DFT results

TASK gives Ba3P4 (Fdd2) a mean electron mass of 0.69 electron masses. DFT-r2SCAN gives SiGe$_7$ (Cm, No. 8) a lattice constant a of 14.82 Å, a lattice constant b of 3.971 Å, a lattice constant c of 6.878 Å, a density of 4.970 g/cm³, a mean distance to the nearest neighbour of 2.427 Å and a β of the conventional cell of 117.7 °. optB88-vdW gives MoSeTe (P-6m2) (+4.5% shear strain between [11-20] and [0001]) an energy relative to the unstrained cell of 1.839 meV/atom and a shear stress of 0.506 GPa. PW91 gives TiNbO4 (I-4m2) (+1.6% biaxial strain in the (001) plane, other dimensions held) a density of states within about 0.2 eV of the Fermi level of 0.589 states/eV per atom, a spin polarisation near the Fermi level of 74.18 % and a largest spin moment on one atom of 0.421 μB. PET-OMat-S (machine-learned potential) gives SnPbSSe (Pmm2, No. 25) a volume of 28 Å³ per atom. DFT (LDA) predicts that PtFeNiAl (F-43m) has a density of states within about 0.2 eV of the Fermi level of 1.129 states/eV per atom, a mean Fermi velocity of 2.508 10⁵ m/s, a spin polarisation near the Fermi level of -59.43 % and a largest spin moment on one atom of 2.798 μB. DFT-PBEsol predicts that Al$_2$LuLaO$_6$ (I$\bar{4}$2m, No. 121) (under biaxial strain of -1% in the (001) plane) has a hole mass (harmonic mean over directions) of 0.934 m_e, an energy relative to the unstrained cell of 2.457 meV/atom and a mean in-plane stress, positive in tension of -3.615 GPa. DFT-PBEsol predicts that LaAs (F-43m) (at 1 GPa) has a density of 4.770 g/cm³, a mean distance to the nearest neighbour of 2.892 Å and a shortest distance from La to another atom of 2.892 Å.